Calculated properties

| Compound | Space group | System | Method | Remark | Electron band mass [mₑ] | observed |
|---|---|---|---|---|---|---|
| GeSiO4 | Cmmm | -1% biaxial strain in the (001) plane | LDA | - | 0.39 | - |
| zinc-blende InP | F4̄3m, cubic | -1.2% biaxial strain in the (001) plane | RPBE | - | 0.06 | unstrained InP (F-43m): electron mass = 0.075 m_e (300 K) |
| In₂GaAlO₆ | P6̄m2, hexagonal | +0.8% uniaxial strain along [0001] | PBEsol+D3(BJ) | - | 0.21 | - |
| Ge2SiN4 | Cc | - | PBEsol | - | 0.30 | - |
| theta-Al₂O₃ | - | - | SCAN | - | 0.39 | - |
| GaAl₅As₆ | Pmm2, orthorhombic | - | PBEsol | doubtful | 0.34 | - |
| Pb₂ZrTiO₆ | P4/mmm, tetragonal | on the lattice of Ba2ZrTiO6 | PBEsol | - | 0.27 | - |
| Sn₂SiGeO₈ | Pmmm, orthorhombic | +1% uniaxial strain along [100] | r²SCAN+D3(BJ) | - | 0.25 | - |
| KBiTi₂O₆ | Fm3̄m, cubic | - | GLLB-SC | - | 0.38 | - |
| WSSe | - | 2D form, +1.6% biaxial strain in its plane | GFN1-xTB (tight binding) | - | 0.40 | - |
| Hf₃Si₃N₈ | Imm2, orthorhombic | - | r²SCAN | - | 0.50 | - |
| 27R-SiC | - | +3% biaxial strain in the (0001) plane | PBEsol | - | 0.37 | unstrained SiC (alpha, wurtzite, P63mc): electron mass = 0.6 m_e (300 K) |
| MgZn₅O₆ | R3, rhombohedral | - | PBEsol | - | 0.18 | - |
| CdPbSeTe | P3m1 | - | PBEsol | - | 0.33 | - |
| TlPbI₃ | Pm3̄m, cubic | at 6 GPa | PW91 | - | 0.05 | - |
| B2NP | Cm | - | GFN1-xTB (tight binding) | - | 0.89 | - |
| TaNbO₅ | Pm, monoclinic | -1.6% biaxial strain in the (001) plane | PBEsol | - | 0.74 | - |
| Y₂HfTiO₇ | Cm, monoclinic | at 2.5 GPa | r²SCAN | - | 2.53 | - |
| Al₄PAs₃ | Pmm2, orthorhombic | +1.5% biaxial strain in the (001) plane | PBE | doubtful | 0.33 | - |
| Hf₂SSe₃ | P3m1, trigonal | - | GLLB-SC | - | 0.49 | - |
| PbSiO₄ | I4₁md, tetragonal | - | PBE | - | 0.14 | - |
| Ta₃NbO₁₀ | Pmm2, orthorhombic | +2% biaxial strain in the (100) plane, other dimensions held | PBEsol | - | 0.55 | - |
| LaCuS2 | P21/c | - | PBEsol | - | 0.47 | - |
| Ge2HfZrO6 | I4mm | at 6 GPa | LDA | - | 0.50 | - |
| SnZnTe₂ | - | 2D form | PBEsol | - | 0.30 | - |
| HfZrSi₂O₈ | I4̄m2, tetragonal | +1% biaxial strain in the (110) plane, other dimensions held | PBE | doubtful | 2.03 | - |
| cubic perovskite LaAlO₃ | - | +0.5% biaxial strain in the (001) plane | PBEsol | - | 0.52 | - |
| SnSi₃C₄ | Amm2, orthorhombic | +0.8% uniaxial strain along [100] | r²SCAN | - | 0.29 | - |
| Lu₂YSc₃O₉ | P3m1, trigonal | +1.5% biaxial strain in the (0001) plane | r²SCAN | - | 1.45 | - |
| InScZnO₄ | R3m, rhombohedral | -2% uniaxial strain along [11-20] | LDA | - | 0.27 | - |
| Al₃As₂Sb | P3m1, trigonal | - | PBEsol | doubtful | 0.10 | - |
| HfZrGe2O8 | I-4 | - | PBE | - | 0.85 | - |